Calculated properties

Crystal, Space group, Case, Method, Remark, Result
tetragonal Ga2In2AlP5, #119, -, HSE06 hybrid DFT, -, calculated energy band gap 1.87 eV
orthorhombic W3NbSe8, #25, "neutral selenium vacancy (V_Se) (site 1 of 4), vs. pure elements, 24 atoms/cell", PET-MAD-S 1.6 (machine-learned potential), doubtful: it includes the strain energy of another functional's geometry, energy of formation 3.52 eV
monoclinic Ga2AlLi3S3Se3, #8, "(010) slab, slab thickness = 16.5 Å", MACE-MPA-0 (machine-learned potential), -, surface energy γ 0.31 J/m²
Mn3IrN, Pm-3m, "Pb substituting for Ir, 25% Pb", r²SCAN+SOC, doubtful, DOS near E_F (about ±0.4 eV) 1.144 states/eV per atom
orthorhombic LiGe2N3, #36, "carbon at the nitrogen position (C_N) (4-fold site), 1 out of 18", r2SCAN meta-GGA, -, a-axis length 9.610 Å; cell length b 5.529 Å; length of lattice vector c 5.045 Å; average nearest-neighbor distance at the 2-coordinate dopant site 1.873 Å; ΔV_atom/V_atom 0.969 %
orthorhombic NiPtSi2, #31, "(100) slab, slab thickness = 7.0 Å", MACE-MPA-0 (machine-learned potential), -, surface energy γ 1.59 J/m²
rhombohedral HgCdTe2, #160, -, PET-MAD-S 1.6 (machine-learned potential), -, ΔH_f -0.40 eV atom⁻¹
Pb5S4Se, R-3m, "(11-20) surface, 4.2 Å film", MS2, -, electron affinity χ 3.04 eV
monoclinic GaInAs2, #6, "neutral gallium vacancy (V_Ga) (site 4 of 4), vs. pure elements, 32 atoms/cell", DFT-LDA, doubtful: it includes the strain energy of another functional's geometry, energy of formation 3.24 eV
CsCl-type AlNi, -, -, GGA-PBE, -, DOS near E_F (about ±0.2 eV) 0.402 states/eV per atom; average Fermi velocity 7.473 10⁵ m/s
tetragonal NiCo2Fe3, #123, -, EAM (force field), -, cell volume per atom 11.4 A^3/atom
orthorhombic Mo2WNbTa2, #35, -, r²SCAN+D3(BJ), -, DOS near E_F (about ±0.2 eV) 0.655 states/eV per atom
InGaAlP3, Cm, "(010) surface, 6.0 Å film", GGA-PBE, -, electron affinity χ 4.79 eV
Sn2Si3C2Ge3, R3m, "(11-20) surface, 5.6 Å film", DFT-LDA, -, E_vac − E_F 4.82 eV
Sr3CrN3, P63/m, "(0001) surface, 5.2 Å film", GGA-PBE, doubtful, average nearest-neighbor distance 2.089 Å; extent of the slab's atomic coordinates along the surface normal 2.591 Å; smallest interatomic separation 1.729 Å
Hf2GaSb3, P-4m2, "W substituting for Hf, 12.5% W", SCAN, -, DOS near E_F (about ±0.4 eV) 0.333 states/eV per atom